| crystal | symmetry | functional | longest distance from Hg to its first shell of neighbours [Å] |
|---|---|---|---|
| ordered Hg0.5Mg0.5Se | Pmc21 | HSE | 2.674 |